- Sn<sub>2</sub>AuCu<sub>3</sub>Ag<sub>2</sub> (Pm, #6), under biaxial strain of +1% in the (001) plane, other dimensions fixed: DFT (LDA) D(E) averaged from about 0.2 eV below to about 0.2 eV above E<sub>F</sub> 0.275 states/eV per atom, E(ε) − E(0) 2.510 meV per atom, mean in-plane stress σ<sub>∥</sub> (positive = tensile) 2.686 GPa
- ReHfS<sub>2</sub>Se<sub>2</sub> (P-6m2, #187), under biaxial strain of +2.4% in the (0001) plane, other dimensions fixed: DFT (LDA) D(E) averaged from about 0.2 eV below to about 0.2 eV above E<sub>F</sub> 0.418 states/eV per atom